Computed values

With HSE06+D3(BJ), we obtain for BiY3Se6 (space group Pm) (remark: doubtful) a hole mass (harmonic mean over directions) of 0.867 m_e.
Calculations on Ag1 Cu4 Nb1 (space group F-43m, #216) with DFT-HSE06 (remark: without LO-TO splitting) yield a highest zone-center phonon frequency of 342 cm⁻¹.
With DFT-HSE06, we obtain for Ac1 Na1 Pb2 S4 (space group I4/mmm, #139) a calculated band gap of 1.44 eV.
With DFT-PBEsol, we obtain for Cd1 Mg2 S1 Te2 (space group C222, #21) (remark: without LO-TO splitting) a highest zone-center phonon frequency of 300 cm⁻¹.
Calculations on Si2 Sn1 (space group Imma, #74) ((001) biaxial strain, ε = -2.25%) with DFT-HSE06 yield a calculated band gap of 0.00 eV.
Calculations on RbNaCdF6 (space group P312) with DFT-HSE06 yield a volume of 19.6 Å³ per atom.
With TM, we obtain for Mo1 Si1 (space group Pm-3m, #221) a volume of 13.9 Å³ per atom.
Calculations on Mg1 Te6 Zn5 (space group P3m1, #156) ((10-10) biaxial strain, ε = -1.6%) with PET-OMat-S (machine-learned potential) yield a volume of 29.8 Å³ per atom.
With DFT (LDA), we obtain for Ge1 O1 Ru2 (space group R3m, #160) a density of states within about 0.2 eV of the Fermi level of 0.749 states/eV per atom and a mean Fermi velocity of 2.914 10⁵ m/s.
With DFT-PBEsol, we obtain for LiLu2NbO6 (space group R3) (on the lattice of LiLa2NbO6) a calculated smallest direct gap of 3.213 eV.
With DD-RSH-CAM, we obtain for Mg2Cd3ZnTe6 (space group C222) a calculated band gap of 2.47 eV.
With DSH, we obtain for Pb2CdI6 (space group P-31m) a calculated band gap of 3.79 eV.
With PBEsol+D3, we obtain for Mg2 S3 Te3 Zn4 (space group P3m1, #156) a hole mass (harmonic mean over directions) of 0.333 m_e.
Calculations on hexagonal InFeO3 (space group P6_3/mmc, #194) (under an applied pressure of 3 GPa) with DFT-r2SCAN (remark: not the ground state) yield a lowest optical phonon at the zone centre (negative if imaginary) of 79.26 cm⁻¹.
With WC, we obtain for Ge2 O6 Ti1 (space group P-31m, #162) a formation energy of -2.12 eV per atom.
Calculations on CaSiF6 (space group Fm-3m) with vdW-DF-cx yield a Poisson's ratio (Hill average) of 0.323, a longitudinal speed of sound in a polycrystal of 6.375 km/s, a transverse speed of sound in a polycrystal of 3.258 km/s and an elastic Debye temperature of 434.9 K.